Computed values

Mo atom dissolved interstitially in amorphous Zn2SiO4, charge 0, mean over cells' lowest sites; r2SCAN (remark: a learned potential made the glass; charge or spin leaves the guest in some cells; an electronic state is unsure); Bader effective charge of Mo, positive for electron loss: 1.67 e; total magnetization: 4 μ_B
diamond cubic Si in Fd-3m, nickel–indium defect pair (Ni_i–In_Si), net spin 1 μB at charge 0 and 0 μB at charge -1, in a metastable form at charge -1; HSE06 (remark: such energies were too low in their lab check); photon energy of vertical emission on electron capture at charge 0, if radiative: 0.26 eV; vertical optical transition energy for electron ionization at q = -1: 0.44 eV; vertical emission energy for radiative capture of a hole by the defect in charge state -1: 0.70 eV; vertical absorption energy for exciting a valence band electron to the defect at charge 0: 0.88 eV
cubic Y2O3 in Ia-3, Hf on Y's site, on the Y site with 6 O neighbours at a mean 2.28 Å, net spin 0 μB at charge +1 and 1 μB at charge 0, in a metastable form at charge +1; DD-r2SCAN; (+/0) charge transition level above the VBM: 5.89 eV; (+/0) charge transition level below the CBM: 0.92 eV
rutile SnO2, osmium replacing tin, charge +1, spin 3/2, about D2h symmetry, nucleus: O with 3 Sn at 2.05 to 2.08 Å, 3.79 Å from the atom with the most spin, mean of 4 alike; HSE06; integrated p spin density inside the atomic PAW sphere: 0.010 electrons
near-interfacial H_i defect in the SiO2-on-Si(001) structure (model #2), 1.1 Å into the Si from interface 1, bonded to 2 Si at charge +1, bonded to 1 Si at charge -1; HISS (remark: one site in one model; a metastable level in HSE06; includes a wider rearrangement of the stack; its depth differs with its charge; the same calculation in HSE06 missed its lab check); 0/-1 CTL with respect to the VBM of Si: 1.01 eV
ZB GaAs, hydrogen–selenium defect pair (H_i–Se_As), net spin 0 μB at charge +2 and 1 μB at charge +1, in a metastable form at charge +1; HSE06 (remark: one charge is never the lowest (negative U); the pair isn't bound at some charges; such energies were too low in their lab check); photon energy of vertical emission on electron capture at charge +2, if radiative: 0.08 eV; vertical optical transition energy for electron ionization at q = +1: 0.76 eV; vertical emission energy for radiative capture of a hole by the defect in charge state +1: 0.59 eV; vertical absorption energy for exciting a valence band electron to the defect at charge +2: 1.27 eV
clean m-ZrO2(-111), Si atom (bonded to H and 3 N, and to O of the surface) of intact adsorbed SiH(NMe2)3, coverage 0.75 per nm²; HSE06 ΔSCF on r2SCAN+rVV10 geometries (remark: not checked against measurements); core-level Si 2p3/2 binding-energy shift relative to Si bonded to H and 3 N in gaseous SiH(NMe2)3: -0.19 eV
amorphous In-Ga-Zn oxide (In:Ga:Zn = 10:1:1), O atom (bonded to 3 In and 1 Zn at 1.89 to 2.25 Å), defect-free, quenched sample 6; HSE06 on r2SCAN geometries (remark: such values missed their lab check; a learned potential made the glass); ¹⁷O quadrupole coupling constant (C_Q): -1.36 MHz
PdSi in Pnma, free-standing [010] nanowire (d = 0.99 nm), 18 atoms per repeat, as Pd9Si9, 300 K, current along the wire; PBEsol on rescaled r2SCAN geometries (remark: not checked against measurements); ballistic-limit conductance (chemical potential shift Δμ = -0.2 eV): 5.99 G₀; ballistic-limit conductance (chemical potential shift Δμ = -0.1 eV): 5.15 G₀; ballistic-limit conductance (chemical potential shift Δμ = +0.1 eV): 3.50 G₀; ballistic-limit conductance (chemical potential shift Δμ = +0.2 eV): 5.47 G₀
NO adsorbed on Mo(110) precovered with 1.1 PhMe per nm², 1.75 nm² cell; rev-vdW-DF2 (remark: this method missed its lab check on clean surfaces); energy of adsorption (negative = exothermic): -3.87 eV
elementary step RuF5* → RuF4* + F* on RuSi(110) (CsCl structure, Ru/Si termination) precovered with 14.4 Si nm⁻², 0.97 nm² cell; rev-vdW-DF2 (remark: this method missed its lab check on clean surfaces' barriers; no saddle was found on the path; further bonds break past the saddle); barrier along the proposed path, relative to the gas-phase reactant: -5.27 eV
NiAl in Pm-3m, Cu-O pair (Cu on Ni's site and O off-centre on a vacant Ni site), CsCl type structure, 108-site supercell, 2.06 Å apart, on lattice sites 2.86 Å apart, sharing 4 host neighbours, O beside 4 Al; PBEsol on rescaled r2SCAN geometries (remark: not checked against measurements; may include binding to the vacancy beside O); E_bind (> 0 attractive, < 0 repulsive): 0.024 eV
NbC in Fm-3m, migration of the beryllium interstitial; PBEsol on r2SCAN geometries (remark: not checked against measurements; the ideal crystal is unstable in this method); Em (3D): 2.26 eV; highest saddle-point energy along the Be diffusion path relative to bulk Be: 5.06 eV
the reaction Al(CH3)2Cl* → Al(CH3)Cl* + CH3* on Al-terminated Al3Ta(110) precovered with 8.6 CH3 per nm², 1.4 nm² cell; optB88-vdW//rev-vdW-DF2 (remark: the same calculation in rev-vdW-DF2 missed its lab check on clean surfaces' barriers; the layer has a lower arrangement that the search missed; the layer rearranges into a higher form than its reference, and a lower one may exist; the clean surface was searched harder than the layer; it binds differently on the clean surface; the clean surface's value is doubtful); ΔΔE_TS (covered − clean, each vs. gas phase): 3.59 eV
a bilayer of GaSe-type In2SeTe (Se-In-In-Te from the bottom) midway between AbbA BccB and AbbA CaaC stacking, sites lettered from the bottom, anions in capitals; optB86b-vdW (remark: not checked against measurements; sensitive to the choice of valence shells); energy referenced to the AbbA BccB configuration: 25.74 meV per unit cell; distance from the top atomic plane of the lower layer to the bottom atomic plane of the upper layer: 3.263 Å
2H-MoTe2 in P63/mmc, Ge on Mo's site; G0W0@r2SCAN + r2SCAN+rVV10 relaxation energies (remark: a charge may not be stable; not converged with the cell's size; not checked against measurements); (2+/+) charge transition level above the VBM: 0.03 eV; (-/2-) charge transition level above the VBM: 0.97 eV